According to r2SCAN+rVV10, MnPt₈ (space group No. 139) (shear strain of +2.25% between the [100] and [001] directions) has a net magnetic moment μ of 0.6 Bohr magnetons per atom.